First-principles data

pristine GaN(10-10), ordered monolayer of the amine C6H7N (R-NH2 → RNH2*, R = phenyl), coverage 2.43 molecules nm⁻², 2 per surface cell by r²SCAN+rVV10 on rev-vdW-DF2 geometries (remark: not checked against measurements; protons moved, so the layer isn't quite the equation's product) => grafting energy per molecule from the vapour onto the ungrafted surface (favourable when negative) -2.79 eV
a-InGaZnO4 (low density, 5.24 g/cc), O atom (bonded to 1 In, 2 Ga and 1 Zn; to 1 In, 1 Ga and 1 Zn without the defect; 3.36 Å from the defect) at an O vacancy with one H 3.1 Å away (charge -1; as H on metal; the missing O was bonded to 1 In, 2 Ga and 1 Zn; the metals nearest to the vacant site are Zn at 1.6 Å, In at 2.0 Å, Ga at 2.3 Å, In at 3.2 Å and Ga at 3.4 Å) by r²SCAN (remark: such values missed their lab check; a learned potential made the glass; it may ionize in a larger cell; metals trap two of the electrons, and in HSE06 such forms are almost never as stable as charge +1) => ¹⁷O NMR quadrupolar coupling parameter C_Q -2.41 MHz, electric field gradient asymmetry parameter 0.47
Al(CH3)2/Al3Ti(110) (Al-terminated, Al precoverage 17.1 nm⁻²), in-plane cell area 1.4 nm² by r²SCAN+rVV10//rev-vdW-DF2 (remark: the same calculation in rev-vdW-DF2 missed its lab check on clean surfaces; an adsorbed state may be short-lived) => shift in adsorption energy vs. the clean surface (positive if weaker) 0.27 eV
AlN, Y_Al-Hf_Al complex, q = 0, S = 1/2, approximately C1 symmetry by HSE06 => integrated spin density summed over all Al sites 0.18 electrons, integrated spin density summed over all Hf sites 0.31 electrons, integrated spin density summed over all N sites 0.29 electrons, integrated spin density summed over all Y sites 0.22 electrons
bare (10-10)-oriented wurtzite ZnO substrate, reaction WF5* → WF4* + F* (further dissociation; following WF6 → WF5* + F*; the grafted W is bonded to one O of the surface), A = 1.34 nm² per surface cell by ωB97M-V//r²SCAN+rVV10 (remark: not checked against measurements) => Ea from an intermediate 0.53 eV, backward barrier from an intermediate 0.52 eV
V2N in P-31m, Pd migration by the vacancy mechanism, on V's site, paired with a vacancy of V by r²SCAN (remark: this method missed its lab check) => extrinsic diffusion activation energy (fixed vacancy concentration) 2.28 eV
amorphous SiO2 with 4.1 F per nm², etch step (*O)2SiF2 + HF(g) + HF(g) → (*O)SiF3 + *OH + HF(g) (HF breaking the Si-O back bond, with a second HF as the proton's relay; once the site has reacted with 1 HF), at the Si that starts bonded to F at 1.56, F at 1.57, O at 1.60 and O at 1.60 Å, whose 1.60 Å bond breaks, 1.45 nm² cell by transition-state theory on HSE06-D3(BJ)//r²SCAN+rVV10 with a ωB97M-V cluster correction (remark: r2SCAN+rVV10 missed its lab check on barriers; a higher saddle may lie on the way; one patch of a glass that a learned potential made; one site of one small amorphous model; the surface is metastable, as it has a lower form) => log₁₀ of the surface reaction rate constant k (s⁻¹) from the adsorbed state at 25 °C -3.1, log₁₀ of the surface reaction rate constant k (s⁻¹) from the adsorbed state at 250 °C 3.2, log₁₀ of the surface reaction rate constant k (s⁻¹) from the adsorbed state at 600 °C 6.5
Ge, Nb_Ge, at the measured lattice, charge -1, spin 1, about Td symmetry, nucleus: Nb with 4 Ge at 2.53 Å, part of the defect and with the most spin by HSE06 (remark: transition-metal guests' couplings missed their lab check; the orbital term is left out, and may be large) => dipolar ⁹³Nb hyperfine coupling T (A∥ = A_iso + 2T) 0.00 MHz
fluorinated (-111) surface of monoclinic ZrO2 with 18.0 F atoms per nm², reaction Zr(C2H5)2* + F* + Zn(C2H5)2(g) → Zr(C2H5)3* + ZnF(C2H5)(g) at a top Zr atom (originally bonded to 6 F; already out on the surface, 6.4 Å from its lattice site), restructured surface, 1.33 nm² supercell by HSE06-D3(BJ)//r²SCAN+rVV10 (remark: not checked against measurements; the last uptake includes an O atom's return to its site; the surface has many rebuilt forms, and lower ones may exist; the surface is metastable, as it has a lower form) => ΔE_uptake of the ligand 1.17 eV
α-Al2O3, H_i-Ga_Al complex, μ_tot(q = -2) = 1 μB, μ_tot(q = -3) = 0 μB, q = -3 in a metastable atomic configuration by DD-r²SCAN + one-dimensional multiphonon theory with HSE06 coupling (remark: the pair isn't bound at some charges; depends on where the coupling is taken; such values missed their lab check badly, and real capture can be far faster) => electron trapping cross-section at room temperature, direct multiphonon mechanism, trap charge -2 before capture 1.3e-18 cm²
MgZnO2 (Pmc21) with Sb replacing 12.5% of the Mg atoms, i.e. 2.6×10²¹ Sb atoms per cm³, chemically ordered alloy, supercell of neutral dopants, lattice constants from undoped r2SCAN, m dopant site, SOC not included by HSE06 on r²SCAN geometries (remark: not checked against measurements; the host is distorted throughout the cell; another form is close in energy, and other methods may prefer it) => theoretical mean energy of the lowest majority-spin impurity band in the gap above the valence band edge 0.77 eV, theoretical bottom of the lowest majority-spin impurity band in the gap, above the valence band edge 0.49 eV, theoretical EIB,top − E_VBM for the lowest majority-spin in-gap impurity band 0.84 eV, occupation of the lowest in-gap majority-spin impurity band 100 %, Sb character of the lowest majority spin in-gap impurity band 24 %, localisation on the atoms neighbouring Sb of the lowest majority-spin in-gap impurity band 58 %
interstitial hydrogen in amorphous indium magnesium oxide (In:Mg = 5:1) by HISS (remark: a learned potential made the glass; not checked against measurements; in r2SCAN it would probably ionise first at some sites) => site-to-site standard deviation of the lowest H hopping barrier, metal-to-metal hops, q = -1 0.50 eV
otherwise clean GaN(10-10) with one Al atom in the nearest like top site that isn't bonded to the site, reaction NH3(g) + CH3* → NH2* + CH4(g) (exchange with a surface group; the molecule's H atom bonds to the surface group's C atom, and the rest of the molecule stays on the surface) at a surface Ga atom, adjacent N-H group, surface supercell of 1.32 nm² by r²SCAN+rVV10 => transition-state Bader charge of the reacting Ga atom 1.66 e, transition-state Bader charge of the reacting C atom -0.40 e, transition-state Bader charge of the reacting N atom -1.46 e, transition-state Bader charge of the reacting H atom 0.32 e
step in which adsorbed Al(CH3)3 and adsorbed NiCl2 react to give adsorbed Al(CH3)3Cl and adsorbed NiCl on Al-terminated Ni2Al3(10-11) by rev-vdW-DF2 (remark: this method missed its lab check; further bonds break past the saddle) => ETS − EIS, with the reactants adsorbed separately as the initial state 0.67 eV
Si(111)–CH3 (one Si–CH3 bond on each surface Si), O atom (in HO2Ru; bonded to Ru, and to 2 Si of the surface) of reacted RuO4 (split into HORu (with H from the slab, on C) and 3 × O (on Si)), adsorption density 0.87 nm⁻² by r²SCAN on r²SCAN+rVV10 geometries (remark: other products may be lower) => initial-state Bader charge of O (no core hole) -1.58 e, O Bader charge (core-hole state, incl. hole charge) -0.98 e, increase in the adsorbate's Bader electron population with the core hole (an overestimate of the charge transfer) 0.33
bare Al(111), surface Al atom (bonded to 7 Al, and to O of the adsorbate; 0.3 Å above the adsorbate-free surface's top heavy atom) beside intact adsorbed RuO4, coverage 0.91 per nm² by r²SCAN+rVV10 (remark: at best metastable, as a reacted form is lower) => shortest Al–Al bond 2.77 Å, longest Al–Al bond 2.97 Å, length of the Al-O bond to the adsorbed species 1.76 Å